[HSE06] Sr₃UO₆ (P2₁/c): theoretical Eg = 4.13 eV
[HSE06] Cu₃Ag₃Sn₄Si₆P₁₂ (C2): total magnetic moment per atom = 0.00 μB per atom
[r2SCAN] Ba₆PtHf₅O₁₈ (R3̄m), (101̄4) surface plane: E_surf = 1.06 J m-2
[r²SCAN+rVV10] Pb3Bi2Te6 (P3112): calculated density = 7.71 g/cm³, energy above the convex hull of competing phases = 44 meV per atom, cohesive energy Ec = 3.02 eV per atom
[r2SCAN] CuAuBe₂ (Fm3̄m), (331) surface plane: E_surf = 1.58 J m-2
[r2SCAN] NiCrO2 (C2/m): total magnetic moment per atom = 0.00 μB per atom
[r2SCAN] BeSiS₃ (P4₂/mnm): mean atomic volume = 18.9 Å³/atom
[r²SCAN+U] MnTiO4 (Cmmm) (remark: without LO-TO splitting): ω_max(Γ) = 801 cm⁻¹
[r²SCAN+rVV10] ordered Sn₀.₃₇₅Ge₀.₅Si₀.₁₂₅ (P4̄3m): formation energy per atom = 0.06 eV per atom
[Boltzmann transport at a constant relaxation time (r²SCAN's bands fitted to HSE06's, with spin-orbit coupling)] AgP₂ (P2₁/c), temperature: 600, bands: hse06, doping: 21: n-type Seebeck coefficient S (CRTA, n = 10²¹ cm⁻³, T = 600 K) = -105 μV/K, m*_cond (n-type, n = 10²¹ cm⁻³, T = 600 K) = 0.82 m₀, complexity factor Nv*K* for n-type doping of 10²¹ carriers/cm³ at 600 K = 3.5, peak thermoelectric power factor (PF) for electrons at 600 K with a constant relaxation time of 10 fs = 37.5 μW/(cm K²), doping-optimised n-type power factor along the most favourable axis at 600 K for a 10 fs scattering time = 45.5 μW/(cm K²), n-type PF_best/PF_worst at 600 K and the optimal doping for the best axis = 1.7
[r²SCAN+DMFT at 600 K] CuNi₆O₁₂ (C2/m), double counting: following, bands: r2scan, kelvin: 600: resistivity change with the assumed scattering rate scaled by 0.1 = 42 %, electronic thermal conductivity κe in the paramagnetic state at 600 K from DMFT = 3.3 W/(m K)
[r2SCAN] BeAl₄S₇ (C2): r2SCAN high-frequency relative permittivity = 4.62